ZnSe, Al migration by the interstitial mechanism, zinc-blende, charge +1
functional: HSE06
remark: this method missed its lab check
migration barrier (in all three dimensions): 0.85 eV

Ti2BN (No. 63)
functional: r²SCAN
volume: 10.1 Å³/atom

Cu2HgSiTe2S2 (No. 5), point defect Fe_Cu
functional: r²SCAN with HSE06 band edges
transition level above valence band (+1/0): 0.82 eV
transition level below conduction band (+1/0): 0.19 eV

Hg2(AsO4)F (No. 15), point defect Co_Hg, at (0.15, 0.39, 0.84), Wyckoff 8f
functional: r²SCAN with HSE06 band edges
emission width at 300 K (hole capture at charge 0): 0.51 eV

BaCaCrF7 (P2/c), (001) surface, ending in 3 F over Ba
functional: r²SCAN+U
filled surface states above valence top: 0.23 eV
tensile surface stress averaged over directions: 0.9 N/m

HoAu (100) surface (No. 221), a half layer of Au termination above Ho
functional: r²SCAN
tensile surface stress averaged over directions: 0.4 N/m

AgScP2Se6 (No. 163), point defect Cl_Se, in the growth environment that most promotes this defect
functional: r²SCAN+rVV10 with HSE06 band edges
formation energy with Fermi level at valence band top (charge +1): 0.55 eV
formation energy with Fermi level at valence band top (charge 0): 1.38 eV
formation energy with Fermi level at valence band top (charge -1): 2.42 eV

CdInSbTe (R3m), Te on Sb's site
functional: HSE06
transition level above valence band (+1/0): 0.81 eV
transition level below conduction band (+1/0): 0.00 eV

tin(IV) sulfide (SnS2) (No. 227), point defect P_S
functional: r²SCAN with HSE06 band edges
remark: further charges may be stable
emission width at 300 K (hole capture at charge -1): 0.35 eV

monoclinic hafnia (No. 14), C_O-S_O pair
functional: HSE06
remark: the host may rearrange around C_O–S_O(+8); C_O–S_O(+8) may not be converged; a level of C_O–S_O may be missing
net spin moment (charge +8): 0 μB

alpha-quartz SiO2 (P3221), Hf on Si's site next to Hf on Si's site
functional: HSE06
binding energy (positive if they attract) (Hf_Si(0) + Hf_Si(0) + h⁺ → Hf_Si–Hf_Si(+1)): 0.31 eV
binding energy (positive if they attract) (Hf_Si(0) + Hf_Si(0) → Hf_Si–Hf_Si(0)): -0.27 eV
binding energy (positive if they attract) (Hf_Si(-1) + Hf_Si(0) → Hf_Si–Hf_Si(-1)): 0.39 eV

MgSiPAs (No. 122), random solid solution
functional: HSE06
calculated band gap with spin-orbit coupling: 1.83 eV
calculated gap bowing: 0.21 eV

TlZnPO4 (P21), (101) surface, ending in O over Tl2O, from the bulk band edges
functional: HSE06
electron affinity: 1.89 eV

In3GaN4 (No. 8), point defect v_Ga
functional: r²SCAN with HSE06 band edges
transition level above valence band (+3/+1): 0.58 eV
transition level below conduction band (+3/+1): 0.43 eV
transition level above valence band (+1/0): 1.00 eV
transition level below conduction band (+1/0): 0.01 eV

tungsten(VI) dichloride dioxide (WO2Cl2) (No. 26), point defect Cl_i, reservoirs: phases into which the host would decompose
functional: r²SCAN+rVV10 with HSE06 band edges
remark: further charges may be stable
formation energy with Fermi level in mid gap: 1.62 eV

Pr2MoB2O9 (P-1), Be on B's site, site 2i at 0.24 0.75 0.84
functional: HSE06
remark: 4f levels left out
transition level above valence band (+1/-1): 1.41 eV
transition level below conduction band (+1/-1): 3.33 eV